Crystal	Space group	Functional	Remark	ΔHf [eV atom⁻¹]
MgIn2SiN4	I-42m	SevenNet-0 (machine-learned potential)	-	-0.5
BaAlInPo4	No. 93	SCAN	doubtful: it includes the strain energy of another functional's geometry	-0.6